low-density amorphous InGaZnO₄ (5.53 g/cm³), O atom (neighbours In at 2.06 Å (which has 5 O), In at 2.10 Å (5 O), In at 2.12 Å (5 O), Zn at 2.23 Å (5 O)), pristine, quenched model 4, 1 eV broadening, energies calibrated against the measured ZnO peak
functional: r²SCAN with half a core hole
remark: such values missed their lab check; a learned potential made the glass
photon energy at which the O K-edge absorption cross section first reaches 0.25 Mb: 531.69 eV
intensity-weighted mean energy of the O K-edge absorption (528–548 eV): 538.60 eV
X-ray absorption peak energy Ep (O K edge, 1st of 4 peaks): 534.2 eV
hν at the 2nd of 4 O K-edge absorption maxima: 536.3 eV
oxygen K-edge NEXAFS peak position (3rd peak out of 4): 539.8 eV
oxygen K-edge absorption peak energy (4th of 4 peaks): 542.0 eV